Calculated properties

Task: estimate the r2SCAN result for YZrZn17 (R3m).
Answer: unscreened free-carrier plasma energy ħω_p 3.99 eV, lowest principal unscreened plasma frequency 3.91 eV, position of the lowest plasmon resonance 13.00 eV, solar absorptance at zero transmittance 39 %, T_vis of a 10 nm film 15 % and hyperbolic window width 0.00 eV

Q: What does r2SCAN give for CaMgAmNbO6 (Pc)?
A: The volume is 12.1 Å³ per atom.

Q: What does r2SCAN give for CuV3O8 (Cm)?
A: The elastic stiffness C11 is 150 GPa, the elastic stiffness C12 is 146 GPa, the elastic stiffness C13 is 67.4 GPa, the elastic stiffness C22 is 220 GPa, the elastic stiffness C23 is 54.9 GPa and the elastic stiffness C33 is 57.8 GPa.

Task: estimate the r²SCAN+rVV10 result for Na3Sr3GaAs4 (P63mc).
Answer: modulus of rigidity (G) 24.1 GPa, elastic modulus (E) 59.7 GPa, transverse contraction ratio 0.24, crystallographic density Dx 3.91 g/cc, modulus of hydrostatic compression 37.8 GPa and A^U 0.03